When Au₈Zr in #139 is calculated with r2SCAN meta-GGA, the n(Zr 4d) per atom summed over filled states is 3.0, the normalized first moment of the occupied Zr 4d projected density of states about E_F is -3.44 eV, the n(Au 5d) per atom summed over filled states is 9.7 and the normalized first moment of the occupied Au 5d projected density of states about E_F is -4.57 eV.